Calculated properties

According to DD-PBE0, N on O's site in amorphous In-Zn oxide (In:Zn = 2:1) (at an O site originally bonded to Zn at 1.98 Å, In at 2.12 Å, In at 2.12 Å, In at 2.59 Å) (remark: a learned potential made the glass; not checked against measurements, and a related check on crystals missed; one site in one model) has a (-/+) thermodynamic transition level below the conduction band edge of 0.79 eV and a (-/+) thermodynamic transition level above the valence band edge of 1.75 eV.
At the HISS level, an O2 molecule at an interstitial site in amorphous InGaZnO with an In:Ga:Zn ratio of 1:3:2 (at a site beside a void where it rests at charge 0 as a triplet O2 molecule, with O bonded to no metal, and O bonded to no metal) (remark: a learned potential made the glass; not checked against measurements, and a related check on crystals missed; one site in one model) shows a (2-/0) thermodynamic transition level below the conduction band edge of 1.14 eV, a (-/0) thermodynamic transition level below the conduction band edge of 1.76 eV and a (2-/-) thermodynamic transition level below the conduction band edge of 0.52 eV.